{"compound": "monoclinic Li₂SeI₆", "space_group": "C2/m", "method": "r2SCAN+rVV10", "static dielectric constant": 26}